Calculated properties

At the optB88-vdW level, HfSe8SnTa2 in P2/m shows a density of states within about 0.4 eV of the Fermi level of 0.240 states/eV per atom.